Calculated properties

When the reaction Si-H* + SiH(NMe2)3 → Si-SiH(NMe2)2* + HNMe2 (ligand exchange on a hydrogen-ended surface) on H/Si(111) at a coverage of one H on each first-layer Si (1.15 nm² surface cell) is calculated with rev-vdW-DF2//r2SCAN+rVV10 (remark: not checked against measurements; a higher saddle may lie on the way; the saddle covers only part of the step), the transition-state energy above the adsorbed reactants is 1.20 eV, the transition-state energy relative to the separated reactants is 0.66 eV, the E(TS) − E(adsorbed products) is 0.92 eV and the overall barrier for reaction and desorption, taken as the largest uphill energy difference from any earlier to any later state is 1.20 eV.

When a Ga atom (bonded to 4 O; to 5 O without the defect; 2.05 Å from the defect) at an O vacancy (charge +2; the missing O was bonded to 1 In and 2 Ga; nearest metals Ga at 2.1 Å, Ga at 2.4 Å, In at 2.5 Å, Ga at 3.6 Å and Ga at 3.6 Å) in non-crystalline In-Ga oxide of metal composition In:Ga = 1:5 is calculated with DFT (r2SCAN) (remark: not checked against measurements; a learned potential made the glass; includes a lasting rearrangement of the glass; without the cell's charged background, about 0.2 eV higher per unit of positive charge; with the core hole its sign may differ), the Ga 1s BE shift (initial state only) vs. mean Ga BE of the defect-free film is 0.64 eV and the initial-state chemical shift of the Ga 1s XPS binding energy from the same atom's defect-free value is 0.44 eV.

When Na_1 on W(100) is calculated with DFT (PBEsol) (remark: the same calculation in r2SCAN+rVV10 missed its lab check on barriers), the activation energy for adatom hopping along the easiest direction is 0.142 eV and the hopping diffusion barrier along the second easiest direction is 0.166 eV.

When the band of the bend of OH bonded to La and Si (the 3rd highest in wavenumber of 3 such; one mode per cell) at the reacting site after the step La-O-H* + HfCl4 → La-O-HfCl3* + HCl (earlier: LaCp3 binds at O-H and loses Cp as CpH, then H2O replaces the grafted group's Cp with OH, releasing CpH (twice)) on hydroxylated α-cristobalite SiO2(101) (single silanols, 4.9 OH/nm²) (1.6 nm² supercell) is calculated with r2SCAN+rVV10 (remark: not checked against measurements; the product may have lower forms), the per-cell infrared absorption intensity for light polarized normal to the surface is 0.9 km/mol.

When a nearest-neighbor Al_{La}–H_{i} pair in A-La2O3 (q = -1) is calculated with DFT (r2SCAN) (remark: such values missed their lab check), the initial-state chemical shift of the oxygen 1s binding energy for one atom 3.7 Å from the centre of the defect, referenced to the perfect lattice is -0.41 eV, the initial-state chemical shift of the oxygen 1s binding energy for one atom 4.0 Å from the centre of the defect, referenced to the perfect lattice is -0.14 eV, the initial-state O 1s BE shift vs. the perfect crystal (avg. of 2 atoms, 4.1 Å from defect center) is -0.11 eV, the initial-state chemical shift of the oxygen 1s binding energy for one atom 4.9 Å from the centre of the defect, referenced to the perfect lattice is -0.04 eV, the initial-state chemical shift of the oxygen 1s binding energy for one atom 5.4 Å from the centre of the defect, referenced to the perfect lattice is -0.15 eV and the initial-state chemical shift of the oxygen 1s binding energy for one atom 5.5 Å from the centre of the defect, referenced to the perfect lattice is -0.37 eV.

When a freestanding 1.32-nm-thick (0001)-oriented thin film of NbSi2 [#180] (6-atomic-layer film with current flowing along [10-10] at 300 K) is calculated with RPBE on rescaled r2SCAN geometries (remark: not checked against measurements), the width-normalised Sharvin conductance GSh/W is 7.39 G₀/nm, the area-normalized ballistic conductance is 0.431 ×10¹⁵ S/m², the ballistic conductance per unit area relative to bulk is 1.26 and the CRTA conductivity divided by the bulk value at identical τ is 0.854.

When the reaction Ni(Me-amd)2* → Ni(Me-amd)* + Me-amd* on Al/Ni-terminated NiAl(110) precovered with 11.0 H per nm² (1.64 nm² cell, Me-amd: N,N'-dimethylacetamidinate) is calculated with harmonic transition-state theory on r2SCAN+rVV10//rev-vdW-DF2 (remark: the same calculation in rev-vdW-DF2 missed its lab check on clean surfaces' barriers; the barrier may be far too high, as the path may not begin at the reactant's lowest pose; may be too fast, as any rise to the separated fragments isn't counted), the decadic logarithm of the forward rate coefficient in s⁻¹ at 200 °C is 1.2, the decadic logarithm of the forward rate coefficient in s⁻¹ at 300 °C is 3.4, the decadic logarithm of the forward rate coefficient in s⁻¹ at 400 °C is 5.0 and the log10 of the reactive uptake coefficient at 300 °C, excluding site blocking by the layer is 0.0.

We ran optB88-vdW//rev-vdW-DF2 on the reaction Al(EtCp)(CH3)* → Al(CH3)* + (EtCp)* on Al-terminated Ni2Al3(10-11) (remark: the same calculation in rev-vdW-DF2 missed its lab check; an adsorbate's ring lies on the surface, and has nearly left its metal) and found that its intrinsic activation energy of the surface step, from the adsorbed reactant is 0.08 eV.